- rhombohedral Y2C3N6 [R-3c, No. 167], +3.6% biaxial strain parallel to (0001): PBEsol calculated band gap 3.88 eV
- MnNiGa4 [P4/mmm]: WC (remark: doubtful: it includes the strain energy of another functional's geometry) energy of formation -0.20 eV per atom
- tetragonal Nb4ZrFe5 [P4/mmm, No. 123], at 6 gigapascals: HSE06 density of states within about 0.2 eV of the Fermi level 0.559 states/eV per atom, spin polarisation near the Fermi level 16.65 %, largest spin moment on one atom 2.849 μB
- monoclinic C16H6S6 [C2/c, No. 15], at 1 gigapascals: r²SCAN+D3(BJ) longest distance from H to its first shell of neighbours 1.081 Å, change in volume -5.848 %
- tetragonal SiNbO4 [I-4m2, No. 119]: PBEsol+DMFT largest lasting moment of a d shell in the paramagnet 0.464 μB, largest instantaneous moment of a d shell 1.497 μB, mass enhancement of the quasiparticles 1.495
- trigonal ZrTi2Pt3Si3 [P3m1, No. 156]: PBEsol mean electron mass 0.47 electron masses
- Pd4CuIn5 [P3m1], +1% biaxial strain in the (0001) plane: r2SCAN density of states within about 0.2 eV of the Fermi level 0.412 states/eV per atom, energy relative to the unstrained cell -0.152 meV/atom, mean in-plane stress, positive in tension 0.206 GPa
- Zn2Ge3O8 [C2/m]: HSE06 calculated smallest direct gap 4.255 eV
- tetragonal Cs2TaOBr5 [I4mm, No. 107]: PBEsol volume 33.3 Å³ per atom
- tetragonal MgSnTe2 [P4/nmm, No. 129]: SOGGA (remark: doubtful) refractive index at 589 nm 3.970
- trigonal Ti3Co8Al [P3m1, No. 156]: MACE-MPA-0 (machine-learned potential) elastic constant C44 37.77 GPa, Poisson's ratio (Hill average) 0.359, longitudinal speed of sound in a polycrystal 5.975 km/s, transverse speed of sound in a polycrystal 2.800 km/s, elastic Debye temperature 406.3 K
- Mo2TaNbAs6 [Cm], at 3 GPa: PET-MAD-S 1.6 (machine-learned potential) volume 17.9 Å³ per atom
- trigonal SrBi2O6 [P-31m, No. 162]: mBJ calculated smallest direct gap 2.634 eV
- Sc2ZrCo3 [P4/mmm]: LDA (remark: doubtful; without LO-TO splitting) top optical phonon 298 cm⁻¹
- Pb4MgS5 [I4]: LAK energy of formation -0.93 eV per atom
- Ti2NbCo6Ni3 [R3m], +1% biaxial strain in the (11-20) plane: r2SCAN density of states within about 0.4 eV of the Fermi level 0.958 states/eV per atom, energy relative to the unstrained cell 3.139 meV/atom, mean in-plane stress, positive in tension 4.291 GPa
- SrTa2O6 [P-31m], +2.4% biaxial strain in the (10-10) plane: PBEsol energy relative to the unstrained cell 7.214 meV/atom, mean in-plane stress, positive in tension 3.516 GPa
- rhombohedral NiInSn [R3m, No. 160]: r2SCAN density of states within about 0.2 eV of the Fermi level 0.561 states/eV per atom, mean Fermi velocity 6.525 10⁵ m/s
- orthorhombic dialuminium titanium pentaoxide (Al2TiO5) [Pnnm, No. 58]: rigid-ion Morse (force field) volume 11.8 Å³ per atom
- Rb2SBr4 [I4/mmm], +1.5% shear strain between [100] and [001]: PBEsol energy relative to the unstrained cell 0.163 meV/atom, shear stress 0.096 GPa
- cubic RbKHgSb [F-43m, No. 216]: PET-OMAD-S (machine-learned potential) (remark: without LO-TO splitting) top optical phonon 121 cm⁻¹
- orthorhombic BaPbHf2O6 [Pmm2, No. 25]: GW (G0W0@PBE) calculated smallest direct gap 4.623 eV
- monoclinic Li2GeSe3 [Cm, No. 8]: PBEsol density 3.853 g/cm³, mean distance to the nearest neighbour 2.345 Å, lattice constant a 6.966 Å, lattice constant b 12.29 Å, lattice constant c 6.699 Å, β of the conventional cell 103.7 °
- SiO2 [I41/amd]: r2SCAN energy relative to the P41212 structure 205.1 meV/atom
- In2Cu3 [R-3m]: r²SCAN+rVV10 (remark: doubtful: it includes the strain energy of another functional's geometry) energy of formation 0.26 eV per atom
- rhombohedral Hg3Zn4S5Se2 [R3m, No. 160]: HSE06 calculated smallest direct gap 0.705 eV
- BaAs2O6 [C2/c], +1.5% uniaxial strain along [001]: HSE06 lattice constant a 7.426 Å, lattice constant b 17.75 Å, lattice constant c 5.077 Å, density 4.920 g/cm³, mean distance to the nearest neighbour 1.848 Å, shortest distance from O to its first shell of neighbours 1.653 Å
- orthorhombic CdH2F4 [Fddd, No. 70]: vdW-DF2 shear modulus (Hill average) 17.56 GPa, Young's modulus (Hill average) 48.32 GPa, Poisson's ratio (Hill average) 0.376, longitudinal speed of sound in a polycrystal 4.680 km/s, transverse speed of sound in a polycrystal 2.088 km/s
- tetragonal PbCdS2 [P4/mmm, No. 123]: r2SCAN energy of formation -0.64 eV per atom
- orthorhombic WMoIrCu [Pmm2, No. 25], uniaxial strain ∥ [010]: +2%: r2SCAN lattice constant a 2.719 Å, lattice constant b 4.460 Å, lattice constant c 4.779 Å, density 15.34 g/cm³, mean distance to the nearest neighbour 2.698 Å, shortest distance from Mo to its first shell of neighbours 2.681 Å
- CaMnPH [P63mc]: MS-B86bl (remark: not the ground state; doubtful: it relaxed to a cell whose proportions differ from the given one's by over 8%) density of states within about 0.2 eV of the Fermi level 0.224 states/eV per atom, spin polarisation near the Fermi level -78.18 %, largest spin moment on one atom 4.268 μB
- monoclinic K2Au4AsP [C2, No. 5], chemically ordered, C2: PBEsol density 6.508 g/cm³, mean distance to the nearest neighbour 2.669 Å, lattice constant a 7.816 Å, lattice constant b 15.30 Å, lattice constant c 13.04 Å, β of the conventional cell 107.4 °